1. C substituting for O in amorphous Al2O3 sandwiched between Ru(0001) electrodes, amorphous Al2O3 region, 8.7 Å away from the last atomic plane of the electrode at interface 1, bonded to 3×Al, 10.5×10¹³ cm⁻²: HSE06 hybrid DFT (remark: one site in one model; the defect moves or rebonds away from this site; includes another atom's leaving its site; includes a wider rearrangement of the stack; includes a false magnetism of the electrode; far spins add noise; not checked against measurements) energy to form the defect with electrons exchanged at the electrode Fermi level and atoms with graphite and free O2 molecules 6.97 eV
2. an O vacancy in a stack of monoclinic HfO2(010) between TiN(001) electrodes with 7.5 more O per nm², 7.1 Å from the electrode's outer plane at interface 1, in the monoclinic HfO2, at a site bonded to 4 Hf, 9.4×10¹³ per cm²: r2SCAN meta-GGA (remark: one site in one model; only metastable here; a lone defect's would differ; not checked against measurements) E_f(EF,electrode) relative to molecular O2 6.22 eV, scavenging energy to move this site's O into the electrode (negative if favourable), on an inner site of the electrode's N, which is pushed towards the interface or into it 5.52 eV, O scavenging energy with this site's O substituting at an already empty N site in the electrode (negative = energy gain) 1.04 eV, ΔE for O transfer from this site to the nearest interface (negative = exothermic) 3.91 eV
3. Ta vacancy in a stack of amorphous SiO2 between TaN(001) electrodes with 4.0 more O per nm², site in the electrode's interface layer (interface 1), CN(N) = 5, CN(O) = 1, 8.0×10¹³ cm⁻²: r2SCAN meta-GGA (remark: one site in one model; includes another atom's leaving its site; not checked against measurements) formation energy at the electrode's Fermi level (against bcc Ta) -0.07 eV